DFT results

With HSE06 on r2SCAN+rVV10 geometries, we obtain for O-doped layered hexagonal AlN, held flat, with O on 6.25% of anion sites and 2.08% of cation sites vacant for compensation (clamped to the wurtzite phase's (0001) plane at +2% biaxial strain, Al47N45O3 cell) (remark: not checked against measurements) a ΔEv (Ev minus that of the wurtzite film, anion-referenced) of 0.39 eV and a conduction band minimum relative to that of the wurtzite film, aligned at the anions of 0.92 eV.